Calculated properties

Q: What does HSE06 give for interstitial O in amorphous In-Ga-Zn oxide (In:Ga:Zn = 3:2:1) (at a site where it rests at charge 0 as a peroxide ion, with O bonded to Ga at 1.94 Å, Ga at 2.00 Å, and O bonded to Zn at 1.97 Å, Zn at 2.35 Å) (remark: a learned potential made the glass; not checked against measurements, and a related check on crystals missed; a single hole may be bound too weakly; one site in one model)?
A: The effective Hubbard correlation energy U of the defect is -0.33 eV.

Task: estimate the HSE06 result for model 2 of the a-SiO$_{2}$/a-InGaZnO$_{4}$ interface with a nearby O vacancy and added N (at a depth of 6.6 Å in amorphous InGaZnO$_{4}$ from interface 1) (remark: one site in one model; the glass itself may hold the carrier; includes a wider rearrangement of the stack; an unsure charge correction; this method missed its lab check).
Answer: (+4/-1) charge transition level above the VBM of amorphous InGaZnO$_{4}$ 1.69 eV

Q: What does optB88-vdW//rev-vdW-DF2 give for the elementary step (CH$_{3}$)$_{3}$CNH$_{2}$* + * → CH$_{3}$C(CH$_{2}$)(CH$_{3}$)NH$_{2}$* + H* on Ni(111) (remark: not checked against measurements)?
A: The Δ$_{r}$E for separately adsorbed species is 0.28 eV.

Q: What does LAK + Landauer transport give for substitutional Ag on the Ni site at the Σ5(310)[001] symmetric tilt grain boundary of CsCl-type NiAl (solute coverage 1.29 atoms/nm²) (remark: the same calculation in r2SCAN missed its lab check on pure metals' clean boundaries; may not be converged)?
A: The ΔRA relative to the clean boundary is 0.048 fΩ m², the resistance–area product (RA) is 0.642 fΩ m², the 1 − T̄ (T̄ = mean electron transmission probability) is 39.1 % and the Landauer–Büttiker conductance per unit area is 0.6081 ×10¹⁵ S/m².

Q: What does rev-vdW-DF2//r2SCAN+rVV10 give for the reaction Hf* + 2 BF3(g) → [2 B in Hf's place, with 2 F adsorbed]* + HfF4(g) at a top Hf atom (originally bonded to 5 O) on bare amorphous HfO2 (1.19 nm² cell) (remark: not checked against measurements; one patch of a glass that a learned potential made)?
A: The reaction energy for the conversion step is -2.45 eV.

Q: What does r2SCAN give for a Ga atom (neighbours O at 1.81, 1.86, 1.87 and 1.91 Å; nearest metal Ga at 3.05 Å; 4.68 Å from the defect) at an O vacancy (charge +1; the missing O was bonded to 1 Ga and 3 Zn; nearest metals Ga at 1.8 Å, Zn at 2.1 Å, Zn at 2.7 Å, Ga at 2.8 Å and Zn at 3.1 Å) in amorphous Ga-Zn mixed oxide with a molar Ga-to-Zn ratio of 1:1 (remark: a learned potential made the glass; this form is never the stable one in HSE06)?
A: The atomic s spin population ρ$_{s}$ in the PAW sphere is 0.003 electrons, the atomic p spin population (PAW sphere) is 0.003 electrons and the net spin of d character in the atom's projector augmented-wave sphere is 0.001 electrons.

Q: What does PBEsol give for an aluminum vacancy in cubic RuAl in Pm$\bar{3}$m (remark: the same calculation in r2SCAN missed its lab check on diffusion in compounds; its lowest form is Ru vacancy plus Ru on Al's site; uses lower magnetic states in which it wasn't relaxed)?
A: The migration barrier is 2.76 eV, the activation enthalpy of diffusion, ΔH$_{f}$ + ΔH$_{m}$, at stoichiometry and 300 °C is 5.31 eV and the E$_{sp}$ − E$_{unrec}$, saddle point minus unreconstructed defect is 1.88 eV.

Q: What does r2SCAN-D4/SMD//B3LYP-D4 give for the aqueous cleavage of the Si-C bond of SiF3-CH3 (a cluster model of a low-k organosilicate) by H3PO4 (3 further explicit waters, etchant at 1 mol/L, associative path) (remark: this method missed its lab check)?
A: The activation free energy at 25 °C (largest rise from the reactants or any earlier minimum) is 140.4 kJ/mol and the per-bond log10 TST rate (rate in s⁻¹) for 1 M etchant at T = 25 °C is -11.8.